DFT results

DFT (r2SCAN) gives ScZrAl₁₉B₄₂ (space group Pm) a net spin moment of 0.0 μB/atom.
r²SCAN+rVV10 gives a (100)-oriented surface of CsCuAl₂Te₄ (space group Ima2) a specific surface energy of 0.2 J/m^2.
DFT (r2SCAN) predicts that Si (silicon) (space group Pnna) has an enthalpy of formation of 0.1 eV per atom.
r²SCAN+rVV10 predicts that Sc4TeSe2 (space group Cmcm) has a G of 33 GPa and a Young's modulus of 86 GPa.
r²SCAN+rVV10 gives 3BS (Pb₄O₂(SO₄)(OH)₂) an enthalpy of formation of -1.4 eV per atom.
hybrid DFT (HSE06) predicts that Ca7Sc2O10 (space group C2/m) has a calculated electronic band gap of 5.5 eV.
DFT (r2SCAN) predicts that Ac₅RuS₄ (space group C2/m) has a net spin moment of 0.0 μB/atom.
DFT (r2SCAN) gives Pd₇Se₄ (space group P4̄3m) an enthalpy of formation of -0.1 eV per atom.
DD-RSH-CAM with spin-orbit coupling gives LiBe₂GaSe₄ (space group I4̄) a calculated excess of the smallest direct bandgap over the fundamental bandgap at the DD-RSH-CAM level of 0.00 eV.
r²SCAN+rVV10 predicts that the (010) surface of BiHf7Si7BO32 (space group Pmm2) (remark: may be polar) has a specific surface energy of 1.3 J/m^2.
r²SCAN+U with 3 eV on V gives the (11-2) surface of VO2 (space group C2/c) (on: cation, u: V 3) an E_ads(H₂O) on a metal or metalloid ion of -1.00 eV, an E_ads(NH₃) on a metal or metalloid ion of -1.28 eV and an E_ads(H₂O) − E_ads(NH₃) on a metal or metalloid ion of 0.28 eV.
DFT (r2SCAN) gives Zr₂BeAl₃ (space group R3̄m) a B_0 of 122 GPa.
DFT (r2SCAN) gives a (110)-oriented surface of Fe₃Ga₂ (space group I4/mmm) a workfunction of 4.8 eV.
r²SCAN+rVV10 predicts that PbICl (lead chloride iodide) (space group Pnma) has a net spin moment of 0.0 μB/atom.
G0W0 with spin-orbit coupling gives BiIn₂O₃F₃ (space group P1̄) a calculated electronic band gap of 3.9 eV.
HSEsol gives InHfF5 (space group Cmcm) a calculated direct band gap of 2.66 eV, a calculated electronic band gap E_g with SOC included of 2.64 eV, a density ρ of 4.86 g cm⁻³ and an energy relative to the most stable decomposition products of 56 meV/atom.